Computed values

DFT (r2SCAN) run on La4InGa2 in R-3m, (10-11) surface, 8.9 Å film finished: density of states within about 0.2 eV of the Fermi energy = 0.716 states/eV per atom
r2SCAN+SOC run on SrPd4Si2 in P42/mnm finished: density of states within about 0.4 eV of the Fermi energy = 0.442 states/eV per atom
DFT (LDA) run on Al₄ScY₅ in No. 123, neutral Y antisite on the Al site (YAl) (site 2 of 2), simulation box of 40 atoms finished: density of states within about 0.4 eV of the Fermi energy = 0.815 states/eV per atom
DFT (PBEsol) run on MoVNbHfO₆ in No. 146 (remark: doubtful) finished: density of states within about 0.4 eV of the Fermi energy = 0.428 states/eV per atom, spin polarization ratio near the Fermi energy = 58.44 %, highest spin moment of any atom = 1.943 μB
DFT (PBEsol) run on AlScGa₃InN₆ in No. 146 finished: volume per atom = 12 Å^3/atom
vdW-DF-cx run on Zn₂Si₃O₈ in No. 12, S on the O site (SO) (site 1 of 4), site fraction 1/24 finished: computed largest gap near EF = 3.200 eV, computed HOMO-LUMO energy gap ΔEHL = 3.200 eV
DFT (PBEsol) run on InPt₅, (010)-cut slab, roughly 8 Å in thickness, a {110} face of the cubic parent, outermost platinum substituted with rhodium finished: work function φ = 4.6 eV
MS1 run on IrMg₂Si₂ in No. 127 (remark: doubtful: it includes the strain energy of another functional's geometry) finished: ΔEf = -0.4 eV per atom
DFT (LDA) run on ordered Mg₂.₅Zn₀.₅In in No. 12, Sn on the In site (SnIn), site fraction 1/8 finished: density of states within about 0.4 eV of the Fermi energy = 0.366 states/eV per atom
DFT (LDA) run on Al₅Ag in No. 164 finished: computed band gap Eg = 0.0 eV
PET-OMat-S+D3(BJ) (machine-learned potential) run on CaPS₃, neutral Ca vacancy defect (VCa) in a sheet, 40-atom supercell, elemental reference states finished: formation enthalpy = 5.9 eV
DFT (PBEsol) run on Ni₁₂PtFeCo₄ in No. 2 finished: ΔEf = 0.0 eV per atom
hybrid DFT (HSE06) run on Zn₁₀Au₃PdMg₂ in No. 8 (remark: doubtful) finished: mixing enthalpy with respect to Immm MgPd₂Zn₅ and Immm MgAu₂Zn₅ = 3.584 meV per atom
hybrid DFT (HSE06) run on Ga₃MgBa, (100)-cut slab, thickness ≈ 14 Å, Sn substituted for the outermost Ga finished: density of states within about 0.2 eV of the Fermi energy = 0.297 states/eV per atom
MACE-MPA-0 (machine-learned potential) run on In₇CdP₄As₃Sb in No. 1, far configuration (remark: doubtful: the cells may differ in a second way, such as a distortion that only some of them made, so their differences needn't come from the stated change) finished: pair binding energy (negative = bound) = 0.292 eV
r2SCAN+SOC run on SrAu2In in P63/mmc finished: density of states within about 0.4 eV of the Fermi energy = 0.437 states/eV per atom
hybrid DFT (HSE06) run on Ga₃AlIn₂As₄Sb₂ in No. 1 finished: computed band gap Eg = 0.9 eV
PET-OMat-S (machine-learned potential) run on HfSeTe in C2/m, neutral Hf interstitial, 36-atom cell, from the pure elements (remark: doubtful: it includes the strain energy of another functional's geometry) finished: formation enthalpy = -0.7 eV
DFT (PBEsol) run on Ti₂Zr₂HfN₅(001) slab in No. 71, slab thickness = 15.6 Å finished: surface energy σ = 2.9 J m-2
r2SCAN+D3(BJ) run on Zr2VS4Te2 in Cm, sheet, 1 layer finished: cleaving energy = 0.3 J m-2
hybrid DFT (HSE06) run on InTi₅(010) slab in No. 65, slab thickness = 12.5 Å finished: work function φ = 3.9 eV
vdW-DF-cx run on K₂CsHSe₂O₈ in No. 8 (remark: doubtful) finished: hole eff. mass (directional harmonic avg.) = 3.351 m_e
DFT (r2SCAN) run on W3S7O2 in Cmmm finished: mass density = 4.533 g/cc, average nearest-neighbor distance = 2.197 Å, lattice parameter a = 9.071 Å, lattice constant b = 15.83 Å, c-axis length = 4.122 Å, mean bond length at the O site for 2-fold coordination = 2.061 Å
DFT (PBEsol) run on ZnHg₂STe₂ in No. 8, neutral Hg vacancy defect (VHg) (site 1 of 4), simulation box of 36 atoms finished: average outward displacement of the defect's nearest neighbors = -0.316 Å, displacement d_max of the most displaced host atom = 0.417 Å
DFT (r2SCAN) run on Ga₂In₄Sr₃(010) slab in No. 12, slab thickness = 4.9 Å finished: density of states within about 0.2 eV of the Fermi energy = 0.605 states/eV per atom
DFT (PBEsol) run on AsTe2 in P-3m1 finished: volume per atom = 27 Å^3/atom
MACE-MPA-0 (machine-learned potential) run on Pd₇ScP₂ in No. 139, neutral P antisite on the Pd site (PPd) (11-fold site), 30-atom supercell, elemental reference states finished: formation enthalpy = 1.2 eV
DFT (PBEsol) run on Sn₂SrAs₂ in No. 166 finished: ΔEf = -0.6 eV per atom
hybrid DFT (HSE06) run on Al₂Ga₆N₅As₃ in No. 1 finished: density of states within about 0.4 eV of the Fermi energy = 0.027 states/eV per atom
DFT (PBEsol) run on Pt₄CoFe₅(110) slab in No. 47, slab thickness = 8.6 Å finished: density of states within about 0.2 eV of the Fermi energy = 0.958 states/eV per atom, spin polarization ratio near the Fermi energy = -55.64 %, highest spin moment of any atom = 3.089 μB
DFT (LDA) run on CsLiHgF6 in P312, (11-20) surface, 5.5 Å film (remark: doubtful: it includes the strain energy of another functional's geometry) finished: surface energy σ = 0.3 J m-2
hybrid DFT (HSE06) run on FeSrBa₂O₆ in No. 87 finished: highest spin moment of any atom = 2.686 μB